{"formula": "one Se atom on free-standing monolayer h-BN with a Stone-Wales defect", "case": "the relaxed defect's two sides differ, and one is called the upper", "xc": "RPBE-D3(0) on r2SCAN+rVV10 geometries", "remark": "r2SCAN+rVV10 missed the one such barrier measured; bonds of the sheet break open; new bonds form within the sheet; a lower site may be missing; the atom heals the defect; the atom probably desorbs more easily than it passes; partly strain, at r2SCAN+rVV10's lattice constant", "ΔE‡ for passage from above, landing-site reference [eV]": 3.88, "bottom-to-top penetration barrier from the landing site [eV]": 3.88}
{"formula": "CoSi2", "sg": "Fm-3m", "case": "interstitial Rh", "xc": "RPBE on r2SCAN geometries", "remark": "not checked against measurements; it pushes an atom of Co off its site", "solution energy of Rh relative to bulk Rh [eV]": -0.68}
{"formula": "rhombohedral LaAlO3", "sg": "R-3c", "case": "Si on Al's site next to a vacancy of Al, in its lowest form at each charge", "xc": "HSE06 hybrid DFT", "remark": "rough, as the host's stress is far from linear; not checked against measurements", "lowest eigenvalue of the elastic dipole tensor in charge state -2, with the Fermi level at the VBM (positive for lattice expansion) [eV]": 4.1, "middle eigenvalue of the elastic dipole tensor, charge state -2, EF at the valence band maximum (positive for lattice expansion) [eV]": 5.0, "largest principal elastic dipole component, q = -2, Fermi level referenced to and set at the VBM (positive sign for lattice dilation) [eV]": 6.0}
{"formula": "Mg3CdTe4", "sg": "P-43m", "case": "Si on Cd's site, an ordered alloy, with the pure elements as reservoirs", "xc": "HSE06 hybrid DFT", "remark": "not checked against measurements", "energy of defect formation with the Fermi level at the gap centre [eV]": 2.67, "most stable charge state with the Fermi level at midgap [e]": 1, "E_form at the VBM (q = +2) [eV]": 0.10, "E_form at the VBM (q = +1) [eV]": 1.29, "E_form at the VBM (q = 0) [eV]": 2.73, "E_form at the VBM (q = -1) [eV]": 5.47}